First-principles data

formula & space group & method & calculated E_g [eV] \\
\hline
Ti6O & P-31c & r²SCAN & 0.00 \\